formula, space group, method, result
TlBiS2, R-3m, r²SCAN+rVV10, binding energy of a hydrogen-like acceptor 0.5 meV; orbital radius of a hydrogen-like acceptor 182.1 Å; binding energy of a hydrogen-like donor 0.4 meV; orbital radius of a hydrogen-like donor 217.1 Å; static permittivity that screens a point charge 85.1
GeSeS, P21/c, r²SCAN+rVV10, binding energy of a hydrogen-like acceptor 245.9 meV; orbital radius of a hydrogen-like acceptor 4.0 Å; binding energy of a hydrogen-like donor 178.4 meV; orbital radius of a hydrogen-like donor 5.6 Å; static permittivity that screens a point charge 7.3
Sr2ZnAsP, Cmc21, r²SCAN+rVV10, binding energy of a hydrogen-like acceptor 29.9 meV; orbital radius of a hydrogen-like acceptor 14.1 Å; binding energy of a hydrogen-like donor 10.6 meV; orbital radius of a hydrogen-like donor 41.6 Å; static permittivity that screens a point charge 16.3
HfSnO4, Cmmm, r2SCAN meta-GGA, binding energy of a hydrogen-like acceptor 165.6 meV; orbital radius of a hydrogen-like acceptor 2.9 Å; binding energy of a hydrogen-like donor 23.9 meV; orbital radius of a hydrogen-like donor 18.3 Å; static permittivity that screens a point charge 16.3
GeAsTe3, R-3, r²SCAN+rVV10, binding energy of a hydrogen-like acceptor 4.8 meV; orbital radius of a hydrogen-like acceptor 33.9 Å; binding energy of a hydrogen-like donor 0.9 meV; orbital radius of a hydrogen-like donor 205.2 Å; static permittivity that screens a point charge 42.9
Ba2Cu2S3, C2/m, r²SCAN+rVV10, binding energy of a hydrogen-like acceptor 216.2 meV; orbital radius of a hydrogen-like acceptor 3.2 Å; binding energy of a hydrogen-like donor 58.4 meV; orbital radius of a hydrogen-like donor 11.4 Å; static permittivity that screens a point charge 10.9
CsSmCdSe3, Cmcm, r²SCAN+rVV10, binding energy of a hydrogen-like acceptor 156.4 meV; orbital radius of a hydrogen-like acceptor 4.4 Å; static permittivity that screens a point charge 11.1
PbTi3O7, P21/m, r²SCAN+rVV10, binding energy of a hydrogen-like acceptor 41.0 meV; orbital radius of a hydrogen-like acceptor 3.9 Å; static permittivity that screens a point charge 44.8